compound & system & method & remark & ¹⁷O QCC (C_Q) [MHz] & η$_{Q}$ \\
\hline
amorphous InGaZnO4 & O atom (bonded to 2 In and 1 Ga; to 3 In and 1 Ga without the defect; 2.68 Å from the defect) at interstitial H (charge -1; as H on metal; nearest metals In at 1.8 Å, In at 1.9 Å, Ga at 3.1 Å, Ga at 3.2 Å and Zn at 3.4 Å) & r²SCAN & such values missed their lab check; a learned potential made the glass; usually not the lowest form at this charge; includes a lasting rearrangement of the glass & 5.14 & 0.57 \\